Q: What does DFT-r2SCAN give for the Mn-doped (11-24)[1-100] symmetric tilt GB in hcp Ru (most open Ru substitutional site, solute coverage 1/0.65 nm⁻²) (remark: this method missed its lab check)?
A: The segregation energy from a substitutional site in bulk Ru (negative if bound) is -0.40 eV.

Q: What does RPBE give for P at the coincidence interface of Ru(0001) with TiN(001) (one solute atom per 1.01 nm², matched at 16:11 surface cells, rotated by 4.3°, TiN strained by 3.1% and -0.2%) (remark: not checked against measurements; an idealized interface, with no sites tried inside the TiN)?
A: The segregation energy from a substitutional site in bulk Ru (negative if bound) (most stable site) is -1.92 eV.

Task: estimate the DFT-r2SCAN result for Cr at the Ru(0001)/O-terminated α-quartz SiO2(0001) coincidence interface (solute coverage 1 atom per 0.82 nm², 13:4 coincidence cell, 13.9° rotation, SiO2 strained -0.9% and -0.9%) (remark: not checked against measurements; an idealized interface, with no sites tried inside the SiO2).
Answer: segregation energy from a substitutional site in bulk Ru (negative if bound) (most stable site) -2.11 eV